Formula, Space group, System, Theory, Average DOS within approximately ±0.2 eV of the Fermi level [states/eV per atom]
ordered W0.5Mo0.5, -, "(001) surface slab, slab thickness ca. 10 Å, Miller indices {211} referred to the underlying cubic lattice", GGA-PBEsol, 0.708
MnP-type platinum monogermanide, -, -, AM05, 0.239
NbSSe, P63mc, "sheet, 1 layer", LDA, 0.908
SrGe2, -, "(11-20) film, about 8 Å thick, with Na for the outermost Sr", GGA-PBE, 0.215
TiZrGe2Si2, F222, "(1 1 0) surface plane, slab thickness = 4.4 Å", GGA-PBEsol, 0.470
PdTaNbS6, Cm, -, rev-vdW-DF2, 0.161
CuAuSb, Pmm2, "(0 1 0) surface plane, slab thickness = 14.7 Å", GGA-PBEsol, 0.359
alpha-titanium, P63/mmc, "(0001) surface plane, slab thickness = 4.6 Å", WC, 1.951